With r2SCAN+rVV10, we obtain for one H2O molecule in reduced-density amorphous SiO<sub>2</sub> (at one cell's bottleneck, in a ring of 7 Si and 7 O atoms, centred 2.38 Å from the nearest atom of the undisturbed glass, closest contact H to O 1.89 Å) (remark: the glass is a bond-switching model; one of the path's saddles is unconfirmed, so the barrier may be too low; a lower path may be missing) a hop length d over the migration barrier of 4.2 Å, a largest shift in position of a glass atom from before to after the hop of 0.5 Å, a diffusion barrier of that individual hop from its less stable site, with coarser settings of 0.29 eV and a single-jump E<sub>a</sub> from the more stable side (coarser settings) of 0.37 eV.